{"formula": "borosilicate glass with four B to 15 Si (modelled as Si30B8O72)", "case": "one HF molecule, at one cell's bottleneck, in a ring of 8 Si, 2 B and 10 O atoms, centred 2.1 Å from the nearest atom of the undisturbed glass, closest contact H to O 1.46 Å", "xc": "rev-vdW-DF2 on r2SCAN+rVV10 geometries", "remark": "not checked against measurements; the glass is a bond-switching model", "activation energy for permeation, from the gas phase to the top of the easiest path through the glass [eV]": 0.32, "Ea for diffusion (highest transition state on the easiest route through the glass vs. the most stable site) [eV]": 0.76}
{"formula": "amorphous TiSi2O6", "case": "one NO molecule, at one cell's bottleneck, in a ring of 3 Ti, 3 Si and 6 O atoms, centred 2.16 Å from the nearest atom of the undisturbed glass, closest contact N to O 2.32 Å", "xc": "PBE0-D3(BJ) on r2SCAN+rVV10 geometries", "remark": "not checked against measurements; a learned potential made the glass; the search can miss sites where the gas takes an electron or reacts", "activation energy for permeation, from the gas phase to the top of the easiest path through the glass [eV]": 0.95, "Ea for diffusion (highest transition state on the easiest route through the glass vs. the most stable site) [eV]": 1.25}
{"formula": "amorphous Y2Si2O7 network", "case": "one N2 molecule", "xc": "PBE0-D3(BJ) on r2SCAN+rVV10 geometries", "remark": "not checked against measurements; a learned potential made the glass; in some cells a lower path may be missing", "median percolation barrier for permeation through 5 glass cells, each measured from the free gas [eV]": 3.33, "overall diffusion barrier along the optimal minimum-energy path (MEP) through the glass, referenced to the lowest-energy site (5-cell median) [eV]": 2.79}